- anti-Ruddlesden-Popper Ca4Sb2O(110) surface, slab: large: the study of adsorption in HSE06+D4 (starting from r2SCAN+rVV10's structures) (remark: at this coverage) ΔE_H* (HSE06+D4) 0.67 eV
- tantalum niobium boride (TaNb4B6) (#65), (010) surface plane: the study of adsorption in HSE06+D4 (starting from r2SCAN's structures) (remark: on one of two sides that nearly tie) ΔE_H* (HSE06+D4) -1.34 eV